| Compound | Space group | Case | Functional | Result |
|---|---|---|---|---|
| Li₂IrReO₆ | R3 | +2% biaxial strain in the (0001) plane, other dimensions held | SevenNet-0 (machine-learned potential) | energy difference ΔE with respect to the unstrained lattice 6.895 meV per atom; half-trace of the in-plane stress tensor (compression negative) 5.164 GPa |
| HfTi3O8 | Pm | -1% biaxial strain in the (001) plane | PBEsol | average volume per atom 17 Å3/atom |
| CdCuO₂ | P4/nmm | - | rev-vdW-DF2 | electronic density of states near the Fermi level (within about 0.2 eV) 0.306 states/eV per atom |
| Y₄Sb₂Te₃ | P4̄3m | at 2 GPa | LDA | calculated bandgap 0.0 eV |